{"compound": "Ir deposition on an Ir(111) substrate by thermal ALD with sequential exposures to Ir(CH2CHCH2)(CO)3 and then O3", "system": "doses: 10 Pa for 2 s then 100 Pa for 10 s, with 5 s purges", "method": "a mean-field microkinetic model on RPBE//rev-vdW-DF2 (worse than guessing on published processes)", "remark": "this model missed its lab check; the model has no sink for the precursor's carbon, so any that stays limits growth; saturation is unsure, as dense layers rebuild the surface; etching, with solid C favoured; that may be false, as this functional puts deposition too far uphill; etching may be this functional's error", "net Ir growth per cycle at 200 °C [atoms/nm²]": -5.8e+06}